DFT results

At the r²SCAN + spin-orbit coupling level, holes in C6H8O4Zn [P-1] (remark: The holes are so heavy that they may hop rather than move in bands, which the calculation assumes) shows a Seebeck coefficient at room temperature and a carrier concentration of 1e+18 cm⁻³ of 670 uV/K, a Seebeck coefficient at room temperature and a carrier concentration of 1e+19 cm⁻³ of 472 uV/K, a Seebeck coefficient at room temperature and a carrier concentration of 1e+20 cm⁻³ of 276 uV/K and a Seebeck coefficient at room temperature and a carrier concentration of 1e+21 cm⁻³ of 100 uV/K.